Calculated properties

crystal	case	functional	remark	result
(2×1) phase of H-capped Si(001)	reaction GaCH3(g) + H* → GaH(CH3)* (insertion in a surface bond) at a surface Ge atom next to Ge, 2.36 nm² supercell	r²SCAN+rVV10	-	outward dipole change Δμ per cell (TS − initial surface) 0.08 e Å; Hirshfeld partial charge of the reacting Ge at the TS 0.02 e; Hirshfeld partial charge of the reacting H at the TS -0.08 e; Hirshfeld partial charge of the reacting Ga at the TS 0.27 e; surface-normal dipole change per cell (outward positive), from the surface before the step to the adsorbed products 0.12 e Å
slab of Si(110) whose top-layer atoms are each capped with one H	etch step (*Si)(*SiH)2Si• + C2F6(g) → (*Si)(*SiH)2SiF + CF3(CF2)(g) (the dangling bond taking F from C2F6), 1.25 nm² surface cell	r²SCAN+rVV10	-	dipole change Δμ per cell along the outward surface normal (TS minus starting surface) 0.07 e Å; Hirshfeld charge of the reacting Si in the TS 0.08 e; Hirshfeld charge of the reacting F in the TS -0.15 e; Hirshfeld charge of the reacting C in the TS 0.23 e; change in outward dipole moment per cell after the reaction step and removal of any gaseous product, relative to the surface before the step -0.09 e Å
clean AlN(11$\bar{2}$0) slab	neutral Be atom on Al's site, 1.07 nm² supercell	r²SCAN+rVV10	includes a rearrangement of the surface	change in the cell's outward dipole (with Be in the top atomic layer, from the slab with Be in the fifth atomic layer) 0.00 e Å; change in the cell's outward dipole (with Be in the second atomic layer, from the slab with Be in the fifth atomic layer) 0.14 e Å; change in the cell's outward dipole (with Be in the third atomic layer, from the slab with Be in the fifth atomic layer) 0.15 e Å; change in the cell's outward dipole (with Be in the fourth atomic layer, from the slab with Be in the fifth atomic layer) 0.14 e Å
bare GaN(10$\bar{1}$0) slab	etch step CF3I(g) → CF3 (on 1 Ga) + I (on 1 Ga), where the CF3 is held only through its F, with no bond from its C to the surface (CF3I breaking its C-I bond), 0.99 nm² surface cell	r²SCAN+rVV10	a far lower form of the product probably exists	change Δp in the outward component of the cell's electric dipole moment from the starting surface to the final state with products adsorbed -0.19 e Å
hydroxylated wurtzite ZnO(0001), with 5.6 bridging OH per nm²	etch step *Zn + *OH + HF(g) + HF(g) → *Zn-F + HF(g) + H2O(g) (HF turning OH into H2O, with a second HF as the proton's relay), 1.08 nm² cell	r²SCAN+rVV10	the polar slab has an unscreened field	change in outward dipole moment per cell after the reaction step and removal of any gaseous product, relative to the surface before the step -0.37 e Å
α-cristobalite SiO2(101) with 4.9 single silanols per nm²	reaction O-Zr(NEtMe)3* + OH → O-Zr(NEtMe)2(NMeCHMe)* + H2O (hydrogen abstraction by a radical; following O-H* + Zr(NEtMe)4 → O-Zr(NEtMe)3* + HNEtMe; the grafted Zr is bonded to one O and one OH of the surface), 1.63 nm² cell	r²SCAN+rVV10	-	change in outward dipole moment per cell from the pre-reaction to the post-reaction surface (any gaseous product removed) 0.11 e Å
slab of Ge(111) whose top-layer atoms are each capped with one H	etch step (*Ge)GeHF2 + HF(g) → *GeH + GeHF3(g) (HF breaking the last Ge-Ge back bond), 1.25 nm² surface cell	r²SCAN+rVV10	-	dipole change Δμ per cell along the outward surface normal (TS minus starting surface) 0.05 e Å; Hirshfeld charge of the reacting F in the TS -0.22 e; Hirshfeld charge of the reacting H in the TS 0.02 e; change in outward dipole moment per cell after the reaction step and removal of any gaseous product, relative to the surface before the step 0.27 e Å
otherwise bare AlAs(110) surface	reaction CH3* + H* → CH4(g) (recombinative desorption) at two top atoms that face each other across a trough (Al-CH3 and As-H), 1.36 nm² supercell	r²SCAN+rVV10	-	outward dipole change Δμ per cell (TS − initial surface) 0.15 e Å; change in outward dipole moment per cell from the pre-reaction to the post-reaction surface (any gaseous product removed) -0.02 e Å